At the r2SCAN+rVV10 level, tetrakis(dimethylamido)hafnium adsorbed on a full inhibitor layer of pentanenitrile (bound by BuCN → C5H8N* + ½ H2; 2.7 per nm²), less one molecule per cell, on W(110) (clean surface) (cell footprint 1.48 nm²) shows a closest H···W contact, H of the molecule to W of the surface of 2.45 Å, a h(Hf) of the precursor above the uppermost heavy atom of the unperturbed layer of 2.5 Å and a net Bader charge on the adsorbed molecule of -0.03 e.